DFT results

- a-SiBCN (8 at.% H, Si28B24N54C8H10 supercell), reaction B-C + CH3OH → B-OCH3 + H-C of one molecule with one B-C bond, at one 1.6 Å bond picked as typical, with the attacked B bonded to 2 N and 1 C, and the leaving C to 4 B at angles of 108°, 118° and 119° to the bond, before the molecule comes: r²SCAN+rVV10 (remark: the glass is a bond-switching model) Bader charge of the attacked B 2.16 e, Bader charge of the leaving C -2.48 e
- Si28B6P4O75 glass (a borophosphosilicate with Si, B and P in the atomic proportions 14:3:2), reaction B-O + HBr → B-Br + H-O of one molecule with one B-O bond, at one 1.38 Å bond picked as typical, with the attacked B bonded to 3 O, and the leaving O to 1 B and 1 P at an angle of 142° to the bond, before the molecule comes: r²SCAN+rVV10 (remark: the glass is a bond-switching model) Bader charge of the attacked B 2.43 e, Bader charge of the leaving O -1.59 e
- B-doped silica glass with B/Si = 4/15 (simulated as Si30B8O72), reaction B-O + H2 → B-H + H-O of one molecule with one B-O bond, at a single B–O bond (length 1.38 Å) picked for a low-lying product, the B attacked having 3 O bonded and the O leaving having 2 B, angled 130° to the bond, molecule beside it, pre-reaction: r²SCAN+rVV10 (remark: the glass is a bond-switching model) Bader charge of the attacked B 2.43 e, Bader charge of the leaving O -1.63 e, Bader charge of the molecule's attacking H 0.00 e, Bader charge of the transferred H 0.01 e